Simulation summary

Crystal	Space group	Functional	Remark	Result
tetragonal LaRh2SnP	No. 129	r2SCAN	-	mean atomic volume 19.6 Å^3/atom
triclinic Tl5Os2Br12	No. 2	r2SCAN+rVV10	-	magnetic moment 0.05 μ_B/atom
orthorhombic Fr2PdP	No. 38	r2SCAN+rVV10	-	shortest Pd–P bond length 2.27 Å; shortest Fr–Pd bond length 3.51 Å; shortest Fr–P bond length 3.64 Å
hexagonal GdAu2Zn3	No. 191	r2SCAN	-	magnitude of the Zn quadrupole coupling constant 12.3 MHz; highest Zn NQR frequency 3.25 MHz
trigonal ZnCoSnF6	No. 149	r2SCAN+U	-	in-plane (ab) electron effective mass 42 m0
tetragonal BaCuGa3	No. 107	r2SCAN	-	mean atomic volume 21.3 Å^3/atom
SrV2O6	C2/c	r2SCAN	-	elastic constant C44 1.9 GPa; elastic constant C55 13.0 GPa; elastic constant C66 35.4 GPa; elastic constant C15 -6.7 GPa; elastic constant C25 -1.7 GPa; elastic constant C35 -2.8 GPa
triclinic Bi11O16(PO4)	No. 1	r2SCAN	-	Bi 6s PDOS per atom integrated over occupied states 1.6; band center ε_6s − E_VBM of occupied Bi states -8.16 eV; Bi 6p PDOS per atom integrated over occupied states 1.4; band center ε_6p − E_VBM of occupied Bi states -3.28 eV; P 3p PDOS per atom integrated over occupied states 1.1; band center ε_3p − E_VBM of occupied P states -5.06 eV
C14H12O8S4	P-1	r2SCAN+rVV10	-	formation energy from the elements -0.34 eV atom⁻¹
tetragonal MgCrPd14	No. 123	r2SCAN	-	formation energy from the elements -0.16 eV atom⁻¹
orthorhombic In4SnBi	No. 51	r2SCAN	-	unscreened Drude plasma frequency ħω_p 6.38 eV; lowest unscreened intraband plasma energy over electric-field directions 5.27 eV; first (lowest) plasmon energy 12.01 eV; localized surface plasmon resonance quality factor −ε1/ε2 at 633 nm 1.1; solar absorptance at zero transmittance 17 %; VLT (10 nm film) 13 %
triclinic RbAg2VBr6	No. 1	r2SCAN+U+rVV10	-	magnetization 0.081 T
AgGaAt4	I-4	r2SCAN+rVV10	-	EFG Vzz (At) 116 ×10²¹ V/m²; astatine electric field gradient (EFG) asymmetry parameter 0.60
monoclinic Sr2RhPuO6	No. 14	r2SCAN+U	-	formation energy from the elements -2.68 eV atom⁻¹
trigonal Ba3Fe2PdO9	No. 164	r2SCAN+U	-	shortest Fe–O bond length 1.98 Å; shortest Pd–O bond length 2.02 Å; shortest Ba–O bond length 2.82 Å
Heusler Ru2MnGa	Fm-3m	r2SCAN	-	elastic constant C11 349 GPa; elastic constant C12 163 GPa; elastic constant C44 166 GPa
monoclinic Ba2ZnSnN	No. 11	r2SCAN+rVV10	-	ħω_p 2.45 eV; square root of the mean-square Fermi velocity 4.56 ×10⁵ m/s; product of electrical resistivity ρ and carrier mean free path λ 46.7 ×10⁻¹⁶ Ω m²; minimum unscreened plasma frequency 0.52 eV; maximum plasma frequency 4.15 eV; electrical resistivity times electron mean free path (ρ·λ) for transport along the best axis 17.5 ×10⁻¹⁶ Ω m²
MnTeO4	P2/c	r2SCAN+U	-	energy above hull (E_hull) 24 meV per atom; mass per unit volume 5.77 g/cc; DFT+SOC formation energy -1.502 eV atom⁻¹
orthorhombic Mg5Sn3	No. 65	r2SCAN	metallic, and in good metals electrons carry most of the heat	B/G 3.41; longitudinal wave velocity 3.67 km/s; shear wave velocity 1.69 km/s; mean acoustic wave velocity 1.90 km/s; TD 197 K; minimum lattice thermal conductivity κ_min 0.48 W/mK
orthorhombic Pd2Au2In3	No. 65	r2SCAN	-	closest Au–Au contact distance 2.76 Å; shortest Au–In bond length 2.84 Å; shortest Pd–In bond length 2.84 Å
Ba2FeCl6	P21/c	r2SCAN+U+rVV10	-	EFG Vzz (Ba) 4.05 ×10²¹ V/m²; barium electric field gradient (EFG) asymmetry parameter 0.73; magnitude of the Ba quadrupole coupling constant 23.1 MHz; highest Ba NQR frequency 12.5 MHz; EFG Vzz (Fe) 17.5 ×10²¹ V/m²; iron electric field gradient (EFG) asymmetry parameter 0.17
Yb2Ge	Pnma	r2SCAN	-	elastic constant C11 41.0 GPa; elastic constant C12 36.8 GPa; elastic constant C13 30.7 GPa; elastic constant C22 75.4 GPa; elastic constant C23 37.8 GPa; elastic constant C33 89.3 GPa
MgNiAl4O8	R3m	r2SCAN+U	-	B/G 1.91; longitudinal wave velocity 9.36 km/s; shear wave velocity 5.20 km/s; mean acoustic wave velocity 5.79 km/s; TD 817 K; minimum lattice thermal conductivity κ_min 2.5 W/mK
orthorhombic BaAg2SnSe4	No. 23	r2SCAN+rVV10 shifted to the HSE06 gap	-	calculated absorption edge offset above Eg 1.19 eV; direct absorption edge (α = 10 μm⁻¹) 2.69 eV; α_dir(589 nm) 1.2 per μm; theoretical maximum power conversion efficiency of a 0.5 μm thick solar cell from direct absorption 9.9 %